Simulation summary

Compound & System & Functional & Remark & Minimum Ta-N distance from the solute [Å] & Minimum Ta-Mo distance from the solute [Å] & Bader charge of the Ta solute [e] & m_Hirshfeld of the Ta solute [μ_B] & Voronoi atomic volume of segregated Ta [Å^3] \\
\hline
interfacial Ta in the Mo(110)/N-TiN(111) coincidence interface (N-terminated TiN) & most energetically favourable site, 1 impurity atom per 0.98 nm², cell matching 14:13, misorientation 0.8°, strain on TiN 0.2%/-2.7% & r2SCAN meta-GGA & an idealized interface, with no sites tried inside the TiN & 2.09 & 2.69 & 1.39 & 0.00 & 13.6 \\